Calculated properties

- NiAl2O4 [I41/amd], Na substituting for Ni, 1 in 4: r²SCAN spin polarization around the Fermi energy -100 %, cell spin magnetic moment 7 μB, maximum atom-resolved spin moment 1.844 μB
- EuCd2Sb2 [P-3m1], (0001) surface, 14.9 Å film: r²SCAN spin polarization around the Fermi energy 96.75 %, maximum atom-resolved spin moment 6.578 μB
- V2S3 (vanadium(III) sulfide) [R-3c], (11-20) facet, 11.2 Å film: r²SCAN spin polarization around the Fermi energy 99.86 %, maximum atom-resolved spin moment 1.942 μB
- ScVF6 [Fm-3m], neutral antisite vanadium on the scandium sublattice, 32-atom cell: r²SCAN (remark: doubtful: the run may have ended in a false, metastable or unconverged electronic or spin state) spin polarization around the Fermi energy 100 %